Simulation summary

Task: estimate the G0W0 from r2SCAN result for M′-type NdTaO₄ (start: r²SCAN) (remark: 4f levels left out).
Answer: excess of the least direct gap over the band gap by G0W0 from r2SCAN 0.38 eV